DFT results

HSE06+D3 gives elemental fluorine (F) (I4/m, #87) a calculated band gap of 6.6 eV. B3PW91 gives CaN6 (Fddd, #70) ((100) biaxial strain, ε = -1.2%) a calculated band gap of 5.1 eV. hybrid DFT (HSE06) predicts that B19 PdTi (Pmma, #51) (under uniaxial strain of +1% in the [001] direction, other dimensions fixed) has a calculated band gap of 0.0 eV. DFT (LDA) predicts that In2AsBi (I-42d) has a calculated band gap of 0.0 eV. DFT (r2SCAN) predicts that ordered Sn1.5Si0.5C (P1, #1) (under 5 GPa) has a calculated band gap of 0.0 eV. hybrid DFT (HSE06) gives PdNbSi (Pnma, #62) ((001) biaxial strain, ε = +1%) a calculated band gap of 0.0 eV. hybrid DFT (HSE06) predicts that Mo5V (Cmmm, #65) has a calculated band gap of 0.0 eV. DFT-PBEsol gives Fe3MnY2Ge4 (C222, #21) a calculated band gap of 0.0 eV. DFT-PBEsol predicts that Mo2NbSiC4 (P3m1, #156) (P3m1 site ordering, fraction of unlike pairs = 40%) has a calculated band gap of 0.0 eV. DFT-PBEsol predicts that CoPtSi2 (P21) has a calculated band gap of 0.0 eV. HSE06+D3 gives C26H10F2N4S2 (P-1, #2) (under 2 GPa) a calculated band gap of 0.9 eV. HSE06+D3(BJ) predicts that C23H12F3NO6Se4 (P-1, #2) (same cell size and shape as C23H12F3NO6S4) has a calculated band gap of 1.8 eV. HSE06+D3(BJ) gives C5H4N2O3Se2 (P-1, #2) (same cell size and shape as C5H4N2O3S2) a calculated band gap of 3.0 eV. DFT (r2SCAN) gives Cu4Ag3Ni (P2/m, #10) a calculated band gap of 0.0 eV. DFT (LDA) gives Sn2RhNiLa (P4/nmm, #129) ((001) biaxial strain, ε = -4.5%) a calculated band gap of 0.0 eV. DFT (r2SCAN) gives CaRh3Sn2 (P6/mmm) (on the lattice of CaRh3Ge2) a calculated band gap of 0.0 eV. evGW@r²SCAN predicts that β-lithium orthophosphate (Pmn2_1, #31) has a calculated band gap of 10.2 eV. In experiments on Li3PO4 (γ, Pnma), the band gap is 8.0 eV (single crystal). hybrid DFT (HSE06) gives KCsGe2As2 (P3m1, #156) a calculated band gap of 0.6 eV. DFT (LDA) gives MoTiS2Te2 (P3m1, #156) (same cell size and shape as ZrMoS2Te2) a calculated band gap of 0.0 eV. DFT-PBEsol gives Pd2NiSb4 (R-3m) a calculated band gap of 0.0 eV. DFT (r2SCAN) predicts that rocksaline WMgN2 ((0001) biaxial strain, ε = +1%) has a calculated band gap of 1.0 eV. HSE06+D3(BJ) predicts that Mo3S4Se2 (P3m1, #156) has a calculated band gap of 1.2 eV. hybrid DFT (HSE06) predicts that Pb3Sn (Pmmn, #59) (same cell size and shape as GePb3) has a calculated band gap of 0.0 eV. SCAN+rVV10 predicts that Sb3AsSe3 (R-3m, #166) (same cell size and shape as Sb3AsTe3) has a calculated band gap of 0.0 eV.